How well do first-principles methods describe KNdO2 (R-3m)?

### Density
| source | value | notes |
|---|---|---|
| experiment | 5.16 g/cm³ | α-NaFeO2 type, X-ray density |
| experiment | 5.15 g/cm³ | α-NaFeO2 type, powder, directly measured, not X-ray density |
| GGA-PBE | 5.018 g/cm³ | calculated |
| GGA-PBEsol | 5.292 g/cm³ | calculated |
| HSE | 5.03 g/cm³ | calculated |
| r²SCAN | 5.04 g/cm³ | calculated |
| r2SCANh | 5.06 g/cm³ | calculated |

### Lattice constant c
| source | value | notes |
|---|---|---|
| experiment | 18.65 Å | α-NaFeO2 type, X-ray powder diffraction |
| GGA-PBEsol | 18.5 Å | calculated |
| GGA-PBE | 18.79 Å | calculated |

### Lattice constant a
| source | value | notes |
|---|---|---|
| experiment | 3.59 Å | α-NaFeO2 type, X-ray powder diffraction |
| GGA-PBEsol | 3.557 Å | calculated |
| GGA-PBE | 3.625 Å | calculated |